Simulation summary

compound & symmetry & case & theory & calculated widest gap near the Fermi level [eV] & calculated gap between filled and empty levels [eV] \\
\hline
Sc₂ZnSnN₄ & Pm & neutral nitrogen vacancy (next to 3 Sc and 1 Sn), calculated in a cell of 32 atoms & r2SCAN meta-GGA & 0.923 & 0.319 \\